DFT results

We ran rev-vdW-DF2 on PF2 adsorbed on Al/Rh-terminated RhAl(110) and found that its shortest interfacial P–Rh bond, adsorbate P to surface Rh is 2.25 Å, its shortest interfacial P–Al bond, adsorbate P to surface Al is 2.88 Å and its d_F–P of the adsorbed species is 1.61 Å.
We ran rev-vdW-DF2 on the P2/Rh(211) adsorption system (remark: a pose with a barely broken bond is lower; some starts fell apart, so it may be short-lived) and found that its shortest interfacial P–Rh bond, adsorbate P to surface Rh is 2.26 Å and its P–P bond distance in the adsorbate is 2.36 Å.